r²SCAN gives Co21Al2B6 [Fm-3m] a μ_0M_s of 1.08 T and a P(E$_{F}$) of -56 %.

r²SCAN predicts that Sr$_{3}$Ga$_{2}$Al [No. 14] has a cell volume per atom of 30 Å^3/atom.